Computed values

| Compound | Case | Theory | Remark | Lowest removal energy found among the sites, with any ligands supplied by the surface [eV] |
|---|---|---|---|---|
| initially bare amorphous HfO2 surface at an adsorbed HF coverage of 15.1 nm⁻² | removal of one surface atom as H2O(g), simulation cell with a 1.20 nm² cross-section parallel to the surface | HSE06//r²SCAN+rVV10 | not checked against measurements; a rebuilt layer, which a real surface needn't reach; an upper bound; one patch of a glass that a learned potential made | 0.66 |
| Br adsorbed on clean NiAl(110), coverage 17.3 nm⁻² | removal of one surface atom as AlBr3(g), simulation cell with a 0.92 nm² cross-section parallel to the surface | RPBE//r²SCAN+rVV10 | not checked against measurements; a rebuilt layer, which a real surface needn't reach; an upper bound | -2.14 |
| initially bare Al(111), after adsorbing 4.8 H per nm² | removal of one surface atom as AlH(g), 0.83 nm² cell | r²SCAN+rVV10 | not checked against measurements; a rebuilt layer, which a real surface needn't reach; an upper bound | 3.53 |
| α-cristobalite SiO2(101) featuring 4.9 non-geminal silanols per nm², after F-for-OH exchange of 4.9 per nm² | removal of one surface atom as SiF4(g), simulation cell with a 1.63 nm² cross-section parallel to the surface | rev-vdW-DF2//r²SCAN+rVV10 | not checked against measurements; an upper bound | 10.88 |
| originally adsorbate-free Ge(100) with buckled dimer rows in p(2×2) order, with 4.7 F nm⁻² added by adsorption | removal of one surface atom as GeF4(g), simulation cell with a 1.28 nm² cross-section parallel to the surface | RPBE//r²SCAN+rVV10 | not checked against measurements; an upper bound | 2.72 |
| monolayer MoS2, after adsorbing 1.4 H per nm² | removal of one surface atom as SH(g), 1.40 nm² cell | r²SCAN+rVV10 | not checked against measurements; an upper bound | 2.78 |
| silicon (100)-(2×1) with a single hydrogen on each dimer atom, after 3.4 H per nm² are replaced by iodine | removal of one surface atom as SiI4(g), simulation cell with a 1.18 nm² cross-section parallel to the surface | HSE06//r²SCAN+rVV10 | not checked against measurements; an upper bound | 7.02 |
| Ir(111) surface carrying 11.8 adsorbed chlorine atoms per nm², with no termination before adsorption | removal of one surface atom as IrCl2(g), simulation cell with a 0.76 nm² cross-section parallel to the surface | r²SCAN+rVV10 | not checked against measurements; a rebuilt layer, which a real surface needn't reach; an upper bound | 3.07 |